Simulation summary

When an O atom (bonded to 2 In, 1 Ga and 1 Zn; 3.39 Å from the defect) at interstitial H (charge -1; as a hydroxyl; nearest metals Zn at 2.5 Å, Ga at 2.6 Å, Ga at 2.6 Å, Zn at 2.7 Å and In at 3.0 Å) in amorphous InGaZnO₄ is calculated with r²SCAN (remark: not checked against measurements; a learned potential made the glass; it may ionize in a larger cell; metals trap two of the electrons, and in HSE06 such forms are almost never as stable as charge +1; includes a lasting rearrangement of the glass; without the cell's charged background, about 0.2 eV higher per unit of positive charge; with the core hole its sign may differ), the O 1s XPS binding energy shift (initial-state approximation) referenced to the mean of all O sites in the defect-free film is 0.25 eV and the ΔEB(O 1s, initial state) with respect to the same site in the defect-free cell is 0.05 eV.